Calculated properties

With r2SCAN+rVV10 and r2SCAN, we obtain for BaBS₃ in P1, #1 (remark: signs depend on the cell's orientation) a piezoelectric modulus e31 of -0.03 C m⁻², a piezoelectric modulus e32 of 0.11 C m⁻², a piezoelectric modulus e33 of -0.05 C m⁻², a piezoelectric modulus e34 of 0.01 C m⁻², a piezoelectric modulus e35 of 0.04 C m⁻² and a piezoelectric modulus e36 of -0.07 C m⁻². Calculations on AgCoCrF₆ in P3̄1c, #163 with r2SCAN+U and HSE06 yield a highest polar longitudinal optical phonon frequency of 593 cm^-1. Calculations on Al5As2PSe3 in Pmm2 (at 300 K) with r2SCAN yield a median MFP of heat-carrying phonons of 110 nm, a v_median of heat-carrying phonons of 2.4 km/s and a κ-weighted median phonon relaxation time of 42 ps. Calculations on DyTaO4 in P2/c with r2SCAN yield a Dy a-axis RMS displacement at 298 K of 0.060 angstrom, an rms displacement of Dy along the b axis at 298 K of 0.062 angstrom, a Dy c-axis RMS displacement at 298 K of 0.061 angstrom, a Ta a-axis RMS displacement at 298 K of 0.055 angstrom, an rms displacement of Ta along the b axis at 298 K of 0.058 angstrom and a Ta c-axis RMS displacement at 298 K of 0.052 angstrom. Calculations on PrB3O6 in C2/c (at 600 K) with r2SCAN yield a phonon frequency below which 50% of the heat is carried for a grain size of 100 nm of 129 cm^-1 and a phonon frequency below which 90% of the heat is carried for a grain size of 100 nm of 825 cm^-1. Calculations on electrons in CaGeO3 perovskite in Pnma with HSE06 + spin-orbit coupling yield a S (600 K, doping 1e+18 cm⁻³) of -481 μV K⁻¹, a S (600 K, doping 1e+19 cm⁻³) of -286 μV K⁻¹ and a S (600 K, doping 1e+20 cm⁻³) of -115 μV K⁻¹. Calculations on holes in CaPd(BO3)2 in R-3 with HSE06 + spin-orbit coupling yield a S (600 K, doping 1e+18 cm⁻³) of 830 μV K⁻¹, a S (600 K, doping 1e+19 cm⁻³) of 632 μV K⁻¹, a S (600 K, doping 1e+20 cm⁻³) of 434 μV K⁻¹ and a S (600 K, doping 1e+21 cm⁻³) of 237 μV K⁻¹. Calculations on Li3Sc(BO3)2 in P21/c with r2SCAN yield a phonon free energy at 50 K of 96 meV/atom, a phonon free energy at 100 K of 95 meV/atom, a phonon free energy at 200 K of 90 meV/atom, a phonon free energy at 298 K of 79 meV/atom, a phonon free energy at 600 K of 14 meV/atom and a phonon free energy at 1000 K of -123 meV/atom.